Calculated properties

formula & symmetry & theory & result \\
\hline
tetragonal ZrTaRu$_2$Sb$_2$ & #122 & GGA-PBE & mass density 9.70 g/cm3; energy relative to competing phases 8 meV/atom; cohesive energy per atom 5.99 eV atom⁻¹; total DOS at the Fermi energy 1.09 per eV per atom \\
triclinic Bi$_4$O$_5$Se & #2 & r2SCAN+rVV10 & E$_{form}$ -1.19 eV atom⁻¹ \\
K2MoO4 & Fd-3m & HSE06 & magnetic moment per atom 0.00 Bohr magnetons per atom \\
MoCl3 & P-31m & r2SCAN+U & computed VBM–CBM gap 3.71 eV \\
trigonal Cs$_2$TiVCl$_6$ & #164 & r2SCAN+U & mass density 3.32 g/cm3; energy relative to competing phases 12 meV/atom \\
monoclinic (C$_2$H$_3$N)$_2$(Br$_2$) & #12 & vdW-DF2 & mean atomic volume 14.8 Å³/atom \\
orthorhombic lead bromide iodide & #62 & r2SCAN+rVV10 & computed VBM–CBM gap 3.06 eV \\
Cr2TaO6 & P42/mnm & r²SCAN & E$_{form}$ -2.61 eV atom⁻¹ \\
tetragonal Ga$_3$Al$_2$As$_5$ & #119 & r²SCAN & mean atomic volume 22.8 Å³/atom \\
monoclinic thorium oxyfluoride & #11 & r²SCAN & computed VBM–CBM gap 5.69 eV \\
triclinic Fe$_4$O(BO$_3$)$_3$ & #1 & r2SCAN+U & magnetic moment per atom 0.06 Bohr magnetons per atom \\
triclinic Au$_4$P$_2$S$_6$ & #2 & rev-vdW-DF2 & E$_{form}$ -0.10 eV atom⁻¹ \\